At the r2SCAN+rVV10 level, a Mo atom (bonded to 2 O and 2 Cl, and to 2 Si and 2 Ni of the surface) of intact adsorbed MoO2Cl2 on bare (010) surface of NiSi (space group Pnma, b < a and b < c) (areal coverage of 0.89 per square nanometer) (remark: the thin slab distorts; the surface is metastable, as it has a lower form) shows a smallest bonded Mo–O distance of 1.89 Å, a distance from Mo to its farthest bonded O neighbor of 1.93 Å, a smallest bonded Mo–Cl distance of 2.37 Å, a distance from Mo to its farthest bonded Cl neighbor of 2.65 Å, a shortest Mo–Si_surf bond distance of 2.56 Å and a Mo-Si bond length to surface (max) of 2.79 Å.
At the r2SCAN+rVV10 level, a Mo atom (bonded to 2 O and 2 Cl, and to O of the surface) of intact adsorbed MoO2Cl2 on Ir(111), with a quarter layer of O in fcc hollows (2×2) (coverage 0.98 per nm²) (remark: a bond of the surface opens) shows a smallest bonded Mo–O distance of 1.68 Å, a distance from Mo to its farthest bonded O neighbor of 1.81 Å, a length of the Mo–Cl bond of 2.47 Å, a bond length between adsorbate Mo and surface O of 1.81 Å and a vertical distance above the highest heavy atom of the adsorbate-free surface of 1.6 Å.